PBEsol predicts that RuSF (space group P3m1, #156) has a density of states within about 0.2 eV of the Fermi level of 0.882 states/eV per atom, a mean Fermi velocity of 1.498 10⁵ m/s, a spin polarisation near the Fermi level of -27.17 % and a largest spin moment on one atom of 0.336 μB.

HSE06 predicts that CaScCo2Pb2 (space group P-3m1) has a calculated band gap of 0.0 eV.

SCAN gives Sc3NiCu2 (space group P4/mmm) (on the lattice of Sc3NiZn2) a calculated band gap of 0.0 eV.

r²SCAN+rVV10 gives WMo₂Se₂Te₄ (space group P6̄m2, #187) (-3% biaxial strain in the (0001) plane) a calculated band gap of 0.7 eV.

PBEsol gives TiPt₅ (space group Cmmm, #65) (remark: without LO-TO splitting) a highest zone-center phonon of 235 cm-1.

PBEsol gives ilmenite-type MgGeO3 (space group R-3) a lattice constant a of 4.962 Å, a lattice constant c of 13.76 Å, a density of 4.923 g/cm³, a mean distance to the nearest neighbour of 1.902 Å and a mean distance from Ge to its 6 nearest neighbours of 1.916 Å. Experiment gives it a = 4.933, c = 13.734 Å (ilmenite type, high-pressure phase) and a density of 4.97 g/cm³ (ilmenite).

PET-OMat-S (machine-learned potential) gives MnAgGa (space group P63/mmc) a bulk modulus of 85 GPa.

HSE06 gives V₂GaC (space group R3̄m, #166) (remark: doubtful: it includes the strain energy of another functional's geometry) a formation energy of -0.6 eV/atom.